Cu4 La3 O2 P4 (space group I4/mmm) was studied in r²SCAN, where its shortest P–P distance equals 2.25 Å, its Cu–P nearest-neighbor distance equals 2.34 Å, its La–O nearest-neighbor distance equals 2.37 Å and its La–P nearest-neighbor distance equals 3.07 Å.
The (001) face of Al5 Ir6 Mn1 (space group Cmmm) (terminated by half a layer of MnAl2 over 3 Ir) was studied in r²SCAN, where its magnetic moment within the atomic spheres of the uppermost Mn atoms equals 4.14 μ_B.